AsO₆SbSr₂ (C2/m) by LAK (remark: doubtful) => directional harmonic mean hole mass ⟨1/mh*⟩⁻¹ 0.766 m_0
CoNbPb (F-43m) by HSE06 hybrid DFT (remark: doubtful) => directional harmonic mean hole mass ⟨1/mh*⟩⁻¹ 0.570 m_0